Simulation summary

At the PET-OMat-S (machine-learned potential) level, KSnSe2S [P-1] (remark: doubtful: it relaxed to a cell whose proportions differ from the given one's by over 8%) shows a V/N of 32.7 Å^3/atom.
At the r2SCAN+rVV10 level, GaAl3As2PSb [Cm, #8] shows a V/N of 23.5 Å^3/atom.
According to HSE06, CrCdInF6 [P312, #149] has a V/N of 17.9 Å^3/atom.
At the r²SCAN level, Cu2Te [P63/mmc] shows a V/N of 19.4 Å^3/atom.